RuRhAl2 [P4/mmm] was studied in DFT-r2SCAN, where its elastic constant (C11) equals 391 GPa, its elastic constant (C12) equals 135 GPa, its elastic constant (C13) equals 133 GPa, its elastic constant (C33) equals 386 GPa, its elastic constant (C44) equals 129 GPa and its elastic constant (C66) equals 133 GPa.